Ge(100)-(2×1) with OH-Ge-Ge-H dimers, all oriented the same way along the row, reaction O-H* + TiCl4 → O-TiCl3* + HCl (first ligand exchange), 1.28 nm² supercell
functional: RPBE//r2SCAN+rVV10
remark: not checked against measurements
reactant adsorption energy (negative if bound): 0.19 eV
energy of the separated products relative to the separated reactants: 0.21 eV
reaction energy to the adsorbed product state, referenced to the separated reactants, before desorption: 0.41 eV
energy required to desorb the gaseous product: -0.20 eV

ScAl in Pm3̄m, no. 221, vacancy-assisted Ca migration, from substitutional Ca on the Al sublattice plus an Al vacancy, the most stable pair having Ca on an Sc site
functional: RPBE on r2SCAN geometries
remark: the same calculation in r2SCAN missed its lab check; the whole cell distorts, so it may depend on the cell's size; an upper bound
diffusion activation energy at constant vacancy concentration: 2.39 eV

Co(CO)₃(NO)* → Co(CO)₂(NO)* + CO* step on a mixed Co/Si-terminated CoSi(100) slab carrying 6.8 co-adsorbed Cl per nm², supercell area of 1.17 nm²
functional: harmonic transition-state theory on r2SCAN+rVV10//rev-vdW-DF2
remark: the same calculation in rev-vdW-DF2 missed its lab check on clean surfaces' barriers; the surface itself rearranges; a bond is so stretched that an adsorbate may be little more than its pieces; the layer rearranges into a higher form than its reference, and a lower one may exist; the slab's lower magnetic state isn't used; may be too fast, as any rise to the separated fragments isn't counted
decadic logarithm of the forward rate coefficient in s⁻¹ at 200 °C: -0.2
decadic logarithm of the forward rate coefficient in s⁻¹ at 300 °C: 2.4
decadic logarithm of the forward rate coefficient in s⁻¹ at 400 °C: 4.2

SiH3SiH2SiH2 adsorbed on Ru/Si-terminated CsCl-type RuSi(110) precovered with 12.3 O per nm², 0.97 nm² cell
functional: rev-vdW-DF2
remark: the surface itself rearranges; the layer rearranges into a lower form than its reference; the search may have missed a lower arrangement of the layer; may include a further rebuilding of the surface
net charge of the adsorbed species by Bader analysis: 0.25 e
work-function difference between the surface with and without the adsorbate: -0.18 eV
top harmonic vibrational frequency of the adsorbed species: 2180 cm^-1

interstitial C near the interface between nitrided SiO₂ and the (112̄0) face of 4H-SiC, 0.1 Å into amorphous SiO₂ from interface 2, bonded to 1 H + 1 N + 1 Si at charge +2 and to 1 O + 2 Si at charge -2
functional: HSE06
remark: one site in one model; the defect moves or rebonds away from this site; this method missed its lab check
Hubbard U of the defect level, U_eff, with q = +1 as the middle charge state: 0.03 eV

indium zinc oxide (amorphous, 2 In per 1 Zn), O atom (bonded to 2 In and 2 Zn; 2.89 Å from the defect) at an O vacancy holding one H (charge -1; as H on metal; the missing O was bonded to 2 In and 1 Zn; nearest metals In at 1.4 Å, In at 2.0 Å, Zn at 3.1 Å, Zn at 3.2 Å and In at 3.7 Å)
functional: HSE06 on r2SCAN geometries
remark: such values missed their lab check; a learned potential made the glass; metals trap two of the electrons, and in HSE06 such forms are almost never as stable as charge +1; includes a lasting rearrangement of the glass
¹⁷O NMR quadrupolar coupling parameter C_Q: 2.48 MHz

one N atom on free-standing monolayer 1H-WS2 with two S vacancies, one in each face and as close as they can be, where it lands
functional: RPBE-D3(0) on r2SCAN+rVV10 geometries
net magnetic moment: 1 Bohr magnetons

(100)-oriented Si slab with a 2×1 reconstruction and every dimer atom singly terminated by H, one impact of a neutral 15 eV Ar atom, normal incidence, aimed at a point 0.1 Å from the middle of the widest gap between the top atoms, trajectory passing 1.91 Å from a Si atom 1.2 Å below the top and 0.15 Å from a Si atom 2.5 Å below the top, slab at 0 K, depth measured down from the host's highest atom, negative above it
functional: r2SCAN molecular dynamics
remark: one trajectory, not a mean
kinetic energy (KE) of the substrate atoms at a simulation time of 50.3 fs: 2.92 eV
kinetic energy (KE) of the substrate atoms at a simulation time of 59.1 fs: 5.07 eV
kinetic energy (KE) of the substrate atoms at a simulation time of 142.7 fs: 2.14 eV
kinetic energy (KE) of the substrate atoms at a simulation time of 268.1 fs: 2.95 eV
kinetic energy (KE) of the substrate atoms at a simulation time of 382.5 fs: 3.89 eV
kinetic energy (KE) of the substrate atoms at a simulation time of 448.5 fs: 4.91 eV

low-cristobalite SiO₂(101) (single-silanol coverage: 4.9 nm⁻²), band of the bend of CH bonded to two C and Hf (mixed with the C-C stretch of CH bonded to two C and Hf; skeletal bend at Hf bonded to six C and two O; the 4th highest in wavenumber of 7 such; one mode per cell) at the reacting site after the step O-H* + Hf(MeCp)2Me(OMe) → O-Hf(MeCp)Me(OMe)* + MeCpH, 1.6 nm² surface cell
functional: r2SCAN+rVV10
remark: not checked against measurements; the product may have lower forms
IIR per cell (E ⊥ surface): 0.6 km/mol

MgO, vanadium substitutional on Mg, charge 0, spin 3/2, about Oh symmetry, nucleus: V with 6 O at 2.14 Å, part of the defect and with the most spin
functional: HSE06
remark: transition-metal guests' couplings missed their lab check; the orbital term is left out, and may be large
isotropic part of the ⁵¹V A tensor: -131 MHz
b(⁵¹V) (A∥ = a + 2b): 0.00 MHz

dangling bond on a Ga atom bonded to three N, with H added, near the interface of Si₃N₄ on the polar orientations of GaN, at a depth of 0.6 Å in GaN, measured from interface 1 between its Ga face (0001) and Si₃N₄
functional: HSE06
remark: one site in one model; a lower structure may be missing; the passivant doesn't stay bonded at the defect; the defect moves or rebonds away from this site; not checked against measurements
hydrogen binding energy (> 0 if bound) relative to the interstitial 4.9 Å within GaN, EF at the CBM of GaN: 2.81 eV

gaseous Ti(OiPr), name: isopropoxotitanium
functional: binary-encounter-Bethe (BEB) theory on G0W0 levels//ωB97X-D3(BJ)
remark: not checked against measurements; a ground state's spin is unsure
total electron-impact ionization cross section Q_ion(50 eV): 15.4 Å²
total electron-impact ionization cross section Q_ion(70 eV): 16.1 Å²
total electron-impact ionization cross section Q_ion(100 eV): 15.6 Å²
total electron-impact ionization cross section Q_ion(200 eV): 12.5 Å²
total electron-impact ionization cross section Q_ion(500 eV): 7.39 Å²
total electron-impact ionization cross section Q_ion(1000 eV): 4.50 Å²

InAs in F4̄3m, no. 216, pulled along [111] under a steady isostatic pressure of 4 GPa, otherwise free to deform, stress and strain zeroed after pressurization
functional: RPBE
true stress at 1% tensile strain: 0.87 GPa
true stress at 2.5% tensile strain: 2.18 GPa
true stress at 5% tensile strain: 4.34 GPa
true stress at 7.5% tensile strain: 6.39 GPa
true stress at 10% tensile strain: 8.22 GPa
true stress at 12.5% tensile strain: 9.82 GPa

cleavage of the Zn–O bond in the Zn(OH)(H₂O)₂–OSn(OH)₃ cluster (a model of In, Ga, Zn or Sn oxide, e.g. IGZO or ITO) by aqueous OH⁻, with 3 extra water molecules treated explicitly, 1 mol L⁻¹ etchant, via hydrolysis
functional: LC-ωPBE-D3(BJ)/SMD//B3LYP-D4
remark: this method missed its lab check; the change with temperature is unreliable; the metal has fewer neighbors than in many solids, so may react far more easily than its film; the metal may hold too few waters; ωB97M-V's barriers on metals are below measured ones; forms with a further bridge, which can be much lower, were left out
base-10 logarithm of the per-bond Eyring rate in s⁻¹ at 80 °C and an etchant concentration of 1 mol L⁻¹: 6.8

Os₂Al₃ in I4/mmm, no. 139, free-standing 1.27 nm thick (101) film, [010] transport at 300 K, 21-atomic-layer slab with two Al-terminated surfaces, each cleaved 0.59 Å above the underlying Al layer
functional: PBEsol on rescaled r2SCAN geometries
remark: not checked against measurements; functionals differ widely on its moments
ballistic-limit G/W: 9.58 G₀/nm
ballistic conductance per unit area: 0.583 ×10¹⁵ S/m²
bulk-normalized ballistic conductance per area: 1.05
conductivity ratio σ/σ_bulk assuming equal, constant relaxation times: 0.717
relative contribution of the majority spin channel to the total ballistic conductance: 47 %

wurtzite AlN in P63mc, Li on Al's site next to Ti on Al's site, charge -2, spin 1/2, about Cs symmetry, nucleus: Al with 4 N at 1.85 to 1.90 Å, 3.21 Å from the atom with the most spin, mean of 2 alike
functional: DD-PBE0 on HSE06 geometries
quadrupole coupling constant CQ(²⁷Al): -2.97 MHz
integrated spin magnetization in the atom's Voronoi volume: 0.004 electrons

adsorbed SiH₃SiHSiH₃ on NiSi(111) (mixed Ni/Si termination, Ni precoverage 7.8 nm⁻²), supercell area of 1.16 nm²
functional: rev-vdW-DF2
remark: an adsorbed state may be short-lived
net charge of the adsorbed species by Bader analysis: 0.09 e
work-function difference between the surface with and without the adsorbate: 0.06 eV
top harmonic vibrational frequency of the adsorbed species: 2152 cm^-1

4H-SiC, pair made of antisite Si on the C sublattice and a vanadium substitutional on Si, 4H polytype, charge +3, Cs symmetry, local vibrational mode: the 2nd highest of 4, mostly of atoms other than the defect's Si, in a phonon gap
functional: PBEsol at r2SCAN's lattice
remark: its lab check passed, but had no case like this
harmonic vibrational frequency: 681 cm^-1

fluorinated monoclinic HfO₂(1̄11) surface at a F coverage of 18.3 nm⁻², reaction Hf(N2H4)2* + 4 F* → Hf vacancy + HfF4(N2H4)2(g) at a top Hf atom (originally bonded to 6 F; already out on the surface, 6.3 Å from its lattice site), reconstructed surface, 1.31 nm² cell
functional: rev-vdW-DF2//r2SCAN+rVV10
remark: not checked against measurements; the surface has many rebuilt forms, and lower ones may exist; the surface is metastable, as it has a lower form
E_des of the etch product: 2.92 eV

bare TiN(100), reaction TiCl4 → TiCl3* + Cl* (dissociative adsorption), 1.16 nm² cell
functional: transition-state theory on r2SCAN+rVV10
remark: this method missed its lab check on barriers; a structure isn't fully relaxed
log10[k(100 °C)/s⁻¹], starting from the adsorbed state: -3.5
log10[k(200 °C)/s⁻¹], starting from the adsorbed state: 0.1
log10[k(300 °C)/s⁻¹], starting from the adsorbed state: 2.5
log10[k(400 °C)/s⁻¹], starting from the adsorbed state: 4.1

reaction Ti(CH3NCH2)(N(CH3)2)2(Cp)* → Ti(N(CH3)2)2(Cp)* + CH3NCH2* on Si-terminated TiSi(210) (axes b < c < a)
functional: rev-vdW-DF2
remark: this method puts whole depositions too far uphill
reaction energy for separately adsorbed reactants and products: -1.40 eV

adsorbate-free Ru(0001), O atom (bonded to C and Si, and to Ru of the surface; one of 2 alike) of intact adsorbed (3-aminopropyl)triethoxysilane, adsorbed at a surface density of 0.63 × 10¹⁴ per cm²
functional: r2SCAN ΔSCF on r2SCAN+rVV10 geometries
remark: its lab check passed, but had no case like this
BE(O 1s) relative to the Fermi edge with single-line experimental calibration: 532.88 eV

rearranged form of fluorinated monoclinic HfO2(-111), with F, then modified (O replaced by 2 F: 4.6 per nm²), recoil ejection of HfF4 from the surface, outward-normal kick to the whole HfF₄ group incl. shared ligands, 2 Hf-F and 2 F-Hf bonds to the surface, Hf 1.26 Å below the highest atom, 1.31 nm² cell, 0 K, single trajectory at 4.253 eV recoil
functional: r2SCAN molecular dynamics
remark: may be off, as the trajectory didn't conserve energy well
atomic-sphere magnetic moment of the HfF₄ group at t = 467.03 fs: 0.00 Bohr magnetons
atomic-sphere magnetic moment of the HfF₄ group at t = 578.03 fs: 0.00 Bohr magnetons
atomic-sphere magnetic moment of the HfF₄ group at t = 695.02 fs: 0.00 Bohr magnetons

CaF₂ in Fm3̄m, no. 225, La substitutional on Ca (La_Ca), spin magnetic moments of 1 and 0 μB in charge states 0 and -1, respectively, metastable in charge state 0
functional: r2SCAN + one-dimensional multiphonon theory with HSE06 coupling
remark: such values missed their lab check badly, and real capture can be far faster
electron trapping cross-section at 300 K, direct multiphonon mechanism, trap charge 0 before capture: 1.7e-14 cm²